First-principles data

[r²SCAN] Mg4Sn2Bi (space group P21/m, No. 11): atomic volume = 24.8 A^3/atom
[r²SCAN] Ca4Au3Sn (space group Pmm2): imaginary part of the interband dielectric function at 0.5 eV = 45, imaginary part of the interband dielectric function at 0.75 eV = 37, imaginary part of the interband dielectric function at 1 eV = 28, imaginary part of the interband dielectric function at 1.25 eV = 20, imaginary part of the interband dielectric function at 1.5 eV = 13, imaginary part of the interband dielectric function at 2 eV = 11